BaCuO2(O2) (space group P-1) / DFT (r2SCAN) / average phonon frequency of the Ba atoms: 97 cm^-1 / average phonon frequency of the Cu atoms: 266 cm^-1 / average phonon frequency of the O atoms: 406 cm^-1